gas-phase reaction GaH2(NEtMe) → GaH2 + NEtMe by a collision-limit estimate on ωB97M(2)//PBE0-D3(BJ) (remark: not checked against measurements) => upper limit of log10 k∞ (k∞ in s⁻¹) at 200 °C -19.2, upper limit of log10 k∞ (k∞ in s⁻¹) at 300 °C -12.6, upper limit of log10 k∞ (k∞ in s⁻¹) at 400 °C -8.0
gas-phase reaction Mo(SiH3)F5 → MoF5 + SiH3 by a collision-limit estimate on CCSD(T)//PBE0-D3(BJ) (remark: not checked against measurements) => upper limit of log10 k∞ (k∞ in s⁻¹) at 200 °C 7.5, upper limit of log10 k∞ (k∞ in s⁻¹) at 300 °C 9.4, upper limit of log10 k∞ (k∞ in s⁻¹) at 400 °C 10.8
gas-phase reaction AlMe3(OH2) → AlMe3 + H2O by a collision-limit estimate on ωB97M-V//PBE0-D3(BJ) (remark: not checked against measurements) => upper limit of log10 k∞ (k∞ in s⁻¹) at 200 °C 9.6, upper limit of log10 k∞ (k∞ in s⁻¹) at 300 °C 10.7, upper limit of log10 k∞ (k∞ in s⁻¹) at 400 °C 11.5
gas-phase reaction Ru(PhEt)(tBu-dad) → Ru(PhEt) + tBu-dad, PhEt: ethylbenzene, tBu-dad: 1,4-di-tert-butyl-1,4-diazabutadiene by a collision-limit estimate on PBE0-D3(BJ) (remark: not checked against measurements; the functionals disagree widely) => upper limit of log10 k∞ (k∞ in s⁻¹) at 200 °C -14.5, upper limit of log10 k∞ (k∞ in s⁻¹) at 300 °C -8.2, upper limit of log10 k∞ (k∞ in s⁻¹) at 400 °C -3.7
the gas-phase reaction GeF3Cl → GeF2Cl + F by a collision-limit estimate on ωB97M(2)//PBE0-D3(BJ) (remark: not checked against measurements) => upper limit of log10 k∞ (k∞ in s⁻¹) at 200 °C -38.7, upper limit of log10 k∞ (k∞ in s⁻¹) at 300 °C -28.8, upper limit of log10 k∞ (k∞ in s⁻¹) at 400 °C -21.9
gas-phase reaction NHBr2 → NBr2 + H by a collision-limit estimate on PBE0-D3(BJ) (remark: not checked against measurements) => upper limit of log10 k∞ (k∞ in s⁻¹) at 200 °C -19.9, upper limit of log10 k∞ (k∞ in s⁻¹) at 300 °C -13.5, upper limit of log10 k∞ (k∞ in s⁻¹) at 400 °C -9.0
gas-phase reaction Fe(acac)2 → Fe(acac) + acac, acac: acetylacetonato by a collision-limit estimate on PBE0-D3(BJ) (remark: not checked against measurements; a ground state's spin is unsure) => upper limit of log10 k∞ (k∞ in s⁻¹) at 200 °C -32.9, upper limit of log10 k∞ (k∞ in s⁻¹) at 300 °C -23.6, upper limit of log10 k∞ (k∞ in s⁻¹) at 400 °C -17.0
gas-phase reaction ZnH(OiPr) → Zn(OiPr) + H by a collision-limit estimate on r2SCAN-D4//PBE0-D3(BJ) (remark: not checked against measurements) => upper limit of log10 k∞ (k∞ in s⁻¹) at 200 °C -19.9, upper limit of log10 k∞ (k∞ in s⁻¹) at 300 °C -13.6, upper limit of log10 k∞ (k∞ in s⁻¹) at 400 °C -9.1
gas-phase reaction InHEt2 → InHEt + Et by a collision-limit estimate on ωB97M(2)//PBE0-D3(BJ) (remark: not checked against measurements) => upper limit of log10 k∞ (k∞ in s⁻¹) at 200 °C -7.7, upper limit of log10 k∞ (k∞ in s⁻¹) at 300 °C -2.9, upper limit of log10 k∞ (k∞ in s⁻¹) at 400 °C 0.5
gas-phase reaction [Sb(OH)3]2 → 2 Sb(OH)3 by a collision-limit estimate on ωB97M-V//PBE0-D3(BJ) (remark: not checked against measurements) => upper limit of log10 k∞ (k∞ in s⁻¹) at 200 °C 12.9
gas-phase reaction MoCl5(thf) → MoCl5 + THF, thf: tetrahydrofuran by a collision-limit estimate on ωB97M-V//PBE0-D3(BJ) (remark: not checked against measurements) => upper limit of log10 k∞ (k∞ in s⁻¹) at 200 °C 9.7, upper limit of log10 k∞ (k∞ in s⁻¹) at 300 °C 11.2, upper limit of log10 k∞ (k∞ in s⁻¹) at 400 °C 12.3
gas-phase reaction [Cu(triaz)]2 → 2 Cu(triaz), triaz: 1,3-diisopropyltriazenido by a collision-limit estimate on PBE0-D3(BJ) (remark: not checked against measurements; the functionals disagree widely) => upper limit of log10 k∞ (k∞ in s⁻¹) at 200 °C -24.6, upper limit of log10 k∞ (k∞ in s⁻¹) at 300 °C -16.6, upper limit of log10 k∞ (k∞ in s⁻¹) at 400 °C -11.0
gas-phase reaction [ZnMe(NMe2)]2 → 2 ZnMe(NMe2) by a collision-limit estimate on CCSD(T)//PBE0-D3(BJ) (remark: not checked against measurements) => upper limit of log10 k∞ (k∞ in s⁻¹) at 200 °C 2.7, upper limit of log10 k∞ (k∞ in s⁻¹) at 300 °C 5.5, upper limit of log10 k∞ (k∞ in s⁻¹) at 400 °C 7.4
gas-phase reaction SnCl3(NC4H8) → SnCl3 + NC4H8, NC4H8: pyrrolidino by a collision-limit estimate on ωB97M-V//PBE0-D3(BJ) (remark: not checked against measurements) => upper limit of log10 k∞ (k∞ in s⁻¹) at 200 °C -6.8, upper limit of log10 k∞ (k∞ in s⁻¹) at 300 °C -2.1, upper limit of log10 k∞ (k∞ in s⁻¹) at 400 °C 1.1
gas-phase reaction IrCp(C2Me2)(CO) → IrCp(C2Me2) + CO, C2Me2: 2-butyne by a collision-limit estimate on ωB97M-V//PBE0-D3(BJ) (remark: not checked against measurements) => upper limit of log10 k∞ (k∞ in s⁻¹) at 200 °C 7.8, upper limit of log10 k∞ (k∞ in s⁻¹) at 300 °C 9.5, upper limit of log10 k∞ (k∞ in s⁻¹) at 400 °C 10.8
gas-phase reaction SiCl3(NEt2) → SiCl3 + NEt2 by a collision-limit estimate on r2SCAN-D4//PBE0-D3(BJ) (remark: not checked against measurements) => upper limit of log10 k∞ (k∞ in s⁻¹) at 200 °C -20.6, upper limit of log10 k∞ (k∞ in s⁻¹) at 300 °C -13.5, upper limit of log10 k∞ (k∞ in s⁻¹) at 400 °C -8.6
gas-phase reaction ZnCl(NEtMe) → ZnCl + NEtMe by a collision-limit estimate on ωB97M(2)//PBE0-D3(BJ) (remark: not checked against measurements) => upper limit of log10 k∞ (k∞ in s⁻¹) at 200 °C -13.7, upper limit of log10 k∞ (k∞ in s⁻¹) at 300 °C -8.1, upper limit of log10 k∞ (k∞ in s⁻¹) at 400 °C -4.1
gas-phase reaction ScCp3 → ScCp2 + Cp by a collision-limit estimate on CCSD(T)//PBE0-D3(BJ) (remark: not checked against measurements) => upper limit of log10 k∞ (k∞ in s⁻¹) at 200 °C -13.3, upper limit of log10 k∞ (k∞ in s⁻¹) at 300 °C -7.3, upper limit of log10 k∞ (k∞ in s⁻¹) at 400 °C -3.1
gas-phase reaction In(nBu)Cl2 → InCl2 + nBu by a collision-limit estimate on CCSD(T)//PBE0-D3(BJ) (remark: not checked against measurements) => upper limit of log10 k∞ (k∞ in s⁻¹) at 200 °C -8.6, upper limit of log10 k∞ (k∞ in s⁻¹) at 300 °C -3.6, upper limit of log10 k∞ (k∞ in s⁻¹) at 400 °C -0.1
gas-phase reaction Ge(iBu)Cl3 → GeCl3 + iBu by a collision-limit estimate on r2SCAN-D4//PBE0-D3(BJ) (remark: not checked against measurements) => upper limit of log10 k∞ (k∞ in s⁻¹) at 200 °C -12.0, upper limit of log10 k∞ (k∞ in s⁻¹) at 300 °C -6.3, upper limit of log10 k∞ (k∞ in s⁻¹) at 400 °C -2.4
gas-phase reaction WCl5(OiPr) → WCl5 + OiPr by a collision-limit estimate on PBE0-D3(BJ) (remark: not checked against measurements; spin-orbit coupling is treated only roughly) => upper limit of log10 k∞ (k∞ in s⁻¹) at 200 °C -10.7, upper limit of log10 k∞ (k∞ in s⁻¹) at 300 °C -5.5, upper limit of log10 k∞ (k∞ in s⁻¹) at 400 °C -1.8
gas-phase reaction Fe(EtCp)2 → Fe(EtCp) + EtCp by a collision-limit estimate on r2SCAN-D4//PBE0-D3(BJ) (remark: not checked against measurements; a ground state's spin is unsure) => upper limit of log10 k∞ (k∞ in s⁻¹) at 200 °C -26.7, upper limit of log10 k∞ (k∞ in s⁻¹) at 300 °C -18.1, upper limit of log10 k∞ (k∞ in s⁻¹) at 400 °C -12.1
gas-phase reaction BeI2 → BeI + I by a collision-limit estimate on ωB97M(2)//PBE0-D3(BJ) (remark: not checked against measurements) => upper limit of log10 k∞ (k∞ in s⁻¹) at 200 °C -25.8, upper limit of log10 k∞ (k∞ in s⁻¹) at 300 °C -18.5, upper limit of log10 k∞ (k∞ in s⁻¹) at 400 °C -13.4
gas-phase reaction WCl5(OMe2) → WCl5 + Me2O by a collision-limit estimate on r2SCAN-D4//PBE0-D3(BJ) (remark: not checked against measurements; spin-orbit coupling is treated only roughly) => upper limit of log10 k∞ (k∞ in s⁻¹) at 200 °C 9.8, upper limit of log10 k∞ (k∞ in s⁻¹) at 300 °C 11.1, upper limit of log10 k∞ (k∞ in s⁻¹) at 400 °C 12.1